Computed values

gaseous ReO3Cl⁻ (doublet, anion of: chlorotrioxorhenium) was studied in ωB97X-D3(BJ), where its largest O-Re-O angle equals 116 degrees.
Within r²SCAN+rVV10, the reaction Ru(dmbd)(CO)2* + H2 → RuH(CO)2(dmbd·H)* (and then RuC8H12O2 leaves to the gas) on HfO2 (amorphous, 6.7 OH/nm²) with the adsorbate from Ru(dmbd)(CO)3 → Ru(dmbd)(CO)2* + CO (A = 1.19 nm² per cell) (remark: not checked against measurements; one patch of a glass that a learned potential made; the precursor's own reaction is doubtful) is found to have a reaction energy (from the separated reactants to the adsorbed products, with the surface annealed) of -0.49 eV, a reaction energy (from the separated reactants to the separated products, with the surface annealed) of 0.46 eV and a desorption energy of the gaseous product of 0.95 eV.
Within rev-vdW-DF2, Co_3 on the α-cristobalite SiO2(101) surface, surface F concentration 4.9 nm⁻² (unreacted on the surface) (remark: the same calculation in r2SCAN+rVV10 missed its lab check; rests on an intact structure that is metastable against reacting with the surface; the flat form isn't level) is found to have an energy of the heaped or upright form less the flat-lying form of 0.04 eV.
The band of the rock of SiH3 bonded to Si (mixed with the motion of the slab's own bonds; 4 modes per cell) at the reacting site after the step Si2H6(g) → SiH3* + SiH3* (at the two atoms of one dimer (bare Si and bare Si)) on Si(001)-(2×1) surface terminated with hydrogen except at the reaction site (in-plane cell area of 2.4 nm²) was studied in rev-vdW-DF2 (remark: the product may have lower forms), where its harmonic wavenumber (intensity-weighted mean) equals 503 cm-1.
pyridine adsorbed on bare rutile SnO2(110) (adsorbed as the whole molecule, 0.78 per square nanometre) was studied in r²SCAN+rVV10, where its shortest bond from adsorbate N to surface Sn equals 2.25 Å and its largest change in C-N bond length on adsorption equals 0.010 Å.
Within DD-PBE0 on HSE06 geometries, lithium substituting for zinc (Li_Zn) in GaInO4Zn [P2/m] (Ga and Zn ordered in rows, charge 0, spin 1/2, about C1 symmetry, nucleus: O with 2 Ga at 1.86 to 2.12 Å and 2 Zn at 2.03 to 2.04 Å, 2.64 Å from the atom with the most spin) is found to have an isotropic ¹⁷O hyperfine coupling a of -5.62 MHz, an axial ¹⁷O hyperfine coupling b (A∥ = a + 2b) of -9.67 MHz, a quadrupole coupling eQVzz/h of ¹⁷O of -2.72 MHz and a net spin on the atom (in its Voronoi cell) of 0.051 electrons.
the surface reaction CH2CH2I_ads → CH2CHI_ads + H_ads on single-crystal Mo(110) was studied in r²SCAN+rVV10//rev-vdW-DF2 (remark: the same calculation in rev-vdW-DF2 missed its lab check; the path may rise further; only an estimate, as no saddle converged; a reactant or product has no intact minimum), where its activation barrier from the adsorbed reactant equals 0.13 eV.
the surface reaction CH2CHCCH_ads → CHCHCCH_ads + H_ads on single-crystal Ru(10-11) was studied in rev-vdW-DF2, where its C-H distance in the transition state (breaking bond) equals 1.57 Å, its magnitude of the transition state's imaginary frequency (rigid slab) equals 848 cm-1, its net Bader charge on the adsorbate in the transition state equals -0.85 e and its zero-point correction to the forward barrier equals -0.11 eV.
Within r²SCAN+rVV10, monoclinic (P21/c) Hf0.5Zr0.5O2 with Lu on 18.8% of the cation sites and compensating vacancies on 4.69% of the O sites (stress-free, one quasi-random Hf13Zr13Lu6O61 cell) (remark: not checked against measurements; the monoclinic phase is strongly distorted) is found to have a mean optical permittivity of 4.52.
An ordered monolayer of the thiol C11H24OS (R-SH → RS* + ½ H2, R = 11-hydroxyundecyl) on bare W(110) (4.72 molecules per nm², 1 per cell) was studied in rev-vdW-DF2, where its number of gauche bonds in the tails equals 0 per cell, its mean number of bonds to the surface equals 3 per molecule and its mean bond length from the molecule's S to the surface's W equals 2.48 Å.
Within r²SCAN + spin-orbit coupling + Boltzmann transport with a constant mean free path, YZnSn [P63/mmc] (r2SCAN structure) (remark: the same calculation in r2SCAN missed its lab check) is found to have an apparent carrier density from the size of the mean Hall coefficient at 295 K of 0.421 ×10²² cm⁻³ and a Hall mobility at 295 K per nm of mean free path of 2.63 cm²/(V s).
An In atom (neighbours O at 2.13, 2.13, 2.18, 2.21 and 2.23 Å; H at 1.86 Å; nearest metal Ga at 3.13 Å; 1.86 Å from the defect) at an O vacancy holding one H (charge -1; as H on metal; the missing O was bonded to 3 In and 1 Ga; nearest metals In at 1.6 Å, In at 1.7 Å, In at 2.5 Å, In at 3.3 Å and In at 3.4 Å) in amorphous In-Ga-Zn oxide (In:Ga:Zn = 4:1:1) was studied in r²SCAN (remark: such values missed their lab check, which had only other elements; a learned potential made the glass; it may ionize in a larger cell; metals trap two of the electrons, and in HSE06 such forms are almost never as stable as charge +1; the sign means little, as η is near 1), where its quadrupole coupling C_Q of ¹¹⁵In equals -113 MHz and its field-gradient asymmetry η equals 0.94.